Calculated properties

[r2SCAN] Na2NpF6 (C2): mean atomic volume = 12.5 Å³ per atom
[r2SCAN+rVV10] In5MgSe8 (F-43m): interband part of Im ε(ω) at a photon energy of 0.5 eV = 7.0, interband part of Im ε(ω) at a photon energy of 0.75 eV = 0.19, interband part of Im ε(ω) at a photon energy of 1 eV = 0.19, interband part of Im ε(ω) at a photon energy of 1.25 eV = 0.16, interband part of Im ε(ω) at a photon energy of 1.5 eV = 0.17, interband part of Im ε(ω) at a photon energy of 2 eV = 0.15
[r2SCAN+rVV10] C3H10NBr (P21/m): absolute value of the nuclear quadrupole coupling constant of bromine = 43.4 MHz, highest zero-field quadrupole resonance frequency of the Br nuclei = 21.8 MHz
[r2SCAN] NiMgO2 (P4/mmm): ⟨μ_spin(Ni)⟩ including induced moments = 1.81 μB
[r2SCAN] YK3As2O6 (P-3m1): principal EFG component Vzz at the O site = 9.25 ×10²¹ V/m², electric field gradient asymmetry η at the oxygen nucleus = 0.10, absolute value of the nuclear quadrupole coupling constant of oxygen = 5.73 MHz, highest zero-field quadrupole resonance frequency of the O nuclei = 1.71 MHz
[r2SCAN] Sc3Pd4In4 (Immm): calculated E_gap = 0.00 eV
[r2SCAN] ordered HfCoIrIn0.5Al0.5 (P-4m2): formation energy per atom = -0.71 eV per atom
[r2SCAN+U] SrMnF4 (I41/a): effective mass of electrons = 0.55 m_e
[r2SCAN+rVV10] C14H24F4N4Ti (P-1): elastic modulus c45 = -0.3 GPa, elastic modulus c46 = 3.8 GPa, elastic modulus c56 = -0.6 GPa
[r2SCAN+rVV10] PaCdNa2Se4 (P2/m): dNN(Cd–Se) = 2.83 Å, dNN(Pa–Se) = 2.85 Å, dNN(Na–Se) = 2.93 Å
[r2SCAN] Yb2CaO4 (Pnma): shear modulus = 71.1 GPa, Young's modulus E = 178 GPa, negative ratio of transverse to axial strain = 0.25, ρ = 8.08 g/cm^3, hydrostatic bulk modulus = 115 GPa, Ranganathan–Ostoja-Starzewski anisotropy index = 0.31 [experiment: density = 7.97 g/cm³ (CaFe2O4 type, X-ray density, X-ray diffraction)]
[r2SCAN] Mn2Ca2As2N (I4/mmm): absolute value of the nuclear quadrupole coupling constant of manganese = 53.7 MHz, highest zero-field quadrupole resonance frequency of the Mn nuclei = 16.1 MHz, principal EFG component Vzz at the As site = 4.60 ×10²¹ V/m², electric field gradient asymmetry η at the arsenic nucleus = 0.00, absolute value of the nuclear quadrupole coupling constant of arsenic = 34.6 MHz, highest zero-field quadrupole resonance frequency of the As nuclei = 17.3 MHz